Cd2Au2YMg (space group P-3m1, trigonal), +1.5% (0001) biaxial strain | PET-MAD-S 1.6 (machine-learned potential) | min. optical phonon freq. at Γ (imag. as negative) 47.90 1/cm
Tl4H3F (space group I4/mmm, tetragonal), cell parameters taken from K4H3F | SevenNet-0 (machine-learned potential) | min. optical phonon freq. at Γ (imag. as negative) -406.6 1/cm
InCuZr (space group F-43m, cubic), cell parameters taken from ZrAuIn | hybrid DFT (HSE06) | min. optical phonon freq. at Γ (imag. as negative) 139.7 1/cm
Al4Cu3Ru (space group P4/mmm, tetragonal) | DFT (PBEsol) | min. optical phonon freq. at Γ (imag. as negative) 98.65 1/cm
InPdRuMg (space group F-43m, cubic), -2.4% (111) biaxial strain | PET-OMAD-S (machine-learned potential) | min. optical phonon freq. at Γ (imag. as negative) 153.6 1/cm
PtS (space group P42/mmc), -0.5% uniaxial strain along [100] | hybrid DFT (HSE06) | min. optical phonon freq. at Γ (imag. as negative) 112.8 1/cm
IrGdSi3 (space group I4mm, tetragonal) | DFT (PBEsol) | min. optical phonon freq. at Γ (imag. as negative) 100.8 1/cm
Hf3VC4 (space group Pmmm) | DFT (PBEsol) | min. optical phonon freq. at Γ (imag. as negative) 114.7 1/cm | dimensionless electron–phonon coupling λ_el-ph 0.943 | electron mean free path at 300 K 2.946 nm
SnCoFeCr (space group F-43m, cubic) | PET-OMat-S (machine-learned potential) | min. optical phonon freq. at Γ (imag. as negative) 141.9 1/cm
Ni2Ge (space group P63/mmc, hexagonal), (11-20) biaxial strain, ε_∥ = +1%, ε_⊥ = 0 | hybrid DFT (HSE06) | min. optical phonon freq. at Γ (imag. as negative) 95.58 1/cm
AlBSb2 (space group P-4m2) | PET-OMat-S (machine-learned potential) | min. optical phonon freq. at Γ (imag. as negative) 54.24 1/cm
InCuTi (space group P63/mmc, hexagonal) | hybrid DFT (HSE06) | min. optical phonon freq. at Γ (imag. as negative) 73.97 1/cm
AlGaAsSb (space group P3m1, trigonal) | DFT (PBEsol) | min. optical phonon freq. at Γ (imag. as negative) 33.48 1/cm
RbCsSbF5 (space group Amm2, orthorhombic), -0.8% (100) biaxial strain | DFT (r2SCAN) | min. optical phonon freq. at Γ (imag. as negative) 27.55 1/cm | mean clamped-ion dielectric constant 2.373 | n_avg (long-wavelength limit, mean over directions) 1.540
Y2SiSe (space group P4/mmm, tetragonal) | PET-OMat-S (machine-learned potential) | min. optical phonon freq. at Γ (imag. as negative) 91.30 1/cm
MoPt2-type Pt2W, +3% (001) biaxial strain | DFT (r2SCAN) | min. optical phonon freq. at Γ (imag. as negative) 91.16 1/cm